Computed values

| compound | space group | system | functional | remark | log10 of the permeability in atoms/(m s) (100 °C) | log10 of the permeability in atoms/(m s) (400 °C) | log10 of the permeability in atoms/(m s) (800 °C) |
|---|---|---|---|---|---|---|---|
| orthorhombic Mo$_2$C (molybdenum carbide) | Pbcn | Cl$_\text{i}$ diffusion, in the fastest direction, along [001], under 1 bar of Cl2, as if the solution stayed dilute and no compound formed | r2SCAN + harmonic transition-state theory | not checked against measurements; the lowest interstitial has a host atom off its site, which may take a high barrier to reach; in the undisturbed crystal it would dissolve less, bind to vacancies more strongly and perhaps move faster; the small cell strains the saddle, raising its energy; one saddle of the network is mostly a move of host atoms, with an assumed prefactor; reaching this path from the most stable site may cost more | -57.9 | -24.6 | -9.1 |
| orthorhombic ZrSi$_2$ (zirconium silicide) | Cmcm | O$_\text{i}$ diffusion, in the fastest direction, along [100], under 1 bar of O2, as if the solution stayed dilute and no compound formed | RPBE + harmonic transition-state theory on rescaled r2SCAN geometries and vibrations | not checked against measurements; an unconverged hop may be higher; beyond the dilute limit, so only a formal value | 20.0 | 19.0 | 18.6 |